Crystal, System, Method, Remark, Result
Cu2O(100) with 5.6 bridging OH/nm² (model of native copper oxide), "reaction [C2H3O2]* + Hf(NMe2)4 → NMe2* + [C2H3O2]Hf(NMe2)3* (Hf(NMe2)4 = tetrakis(dimethylamido)hafnium) at a full inhibitor layer of acetic acid (bound by AcOH + OH* → C2H3O2* + H2O; 5.6 per nm²), lateral cell area 1.43 nm², under 10 Pa of gas", transition-state theory on rev-vdW-DF2//r2SCAN+rVV10, not checked against measurements; an unconfirmed saddle; with estimated vibrations, "kB T² d ln k/dT for the reaction from the adsorbed state at 250 °C 1.58 eV; base-10 logarithm of the unimolecular rate constant from the adsorbed state in s⁻¹ at 250 °C -2.1; log10 of forward reaction events per site per second at 250 °C, disregarding the reverse reaction -20.0"
H/Ge(100)-(2×1) at 1 ML coverage (one H on each dimerized Ge), "band of the Ge-H stretch of GeH bonded to three Ge (2 modes per cell) at the reacting site before the step Ge-H* + HfCl4 → Ge-HfCl3* + HCl, lateral cell size 1.3 nm²", GGA-PBEsol, -, intensity-weighted centroid of the harmonic frequencies 1996 cm^-1